We ran r2SCAN+rVV10 on PdAl2S4 (space group P42/mnm) and found that its theoretical density is 3.19 g/cm^3, its E_compound − E_competing phases is 55 meV/atom and its cohesive energy of the solid is 4.44 eV/atom. When Mn₃Si₄O₁₂ (space group P4/nbm, tetragonal) is calculated with r2SCAN+U+rVV10, the energetic preference for ferromagnetism over the lowest-lying alternative ordering is -1 meV per magnetic atom. When CsRbNi2F6 (space group P4/mmm) is calculated with r2SCAN+U, the site magnetic moment (max.) is 1.76 μB, the saturation magnetisation μ_0M_s is 0.00 T and the energetic preference for ferromagnetism over the lowest-lying alternative ordering is -56 meV per magnetic atom. When Cu₃Ru₄O₁₂ (space group Im3̄, cubic) is calculated with r2SCAN, the bulk modulus B is 241 GPa. When NiCuZnGa (space group F4̄3m, cubic) is calculated with r2SCAN, the calculated bandgap energy is 0.00 eV. When NaMgAs (space group P4/nmm, tetragonal) is calculated with HSEsol, the E_form is -0.74 eV/atom. When NaAl(CO₃)₂ (space group R3̄, rhombohedral) is calculated with HSE06, the calculated bandgap energy is 6.90 eV. When NaScF4 (space group I41/a) is calculated with r2SCAN, the theoretical density is 3.40 g/cm^3 and the cohesive energy of the solid is 5.24 eV/atom. We ran r2SCAN on OsO2F (space group Imma) and found that its theoretical density is 7.64 g/cm^3, its cohesive energy of the solid is 4.94 eV/atom and its DOS(EF) is 0.39 per eV per atom. We ran PBE on Ba₂AlSbO₆ (space group Fm3̄m, cubic) and found that its calculated lowest direct bandgap is 1.22 eV. We ran r2SCAN+U+rVV10 on brandtite Ca₂Mn(AsO₄)₂·2H₂O and found that its cell volume per atom is 10.7 A^3/atom. When Co₂Be (space group I4/mcm, tetragonal) is calculated with PBE, the cell volume per atom is 9.5 A^3/atom.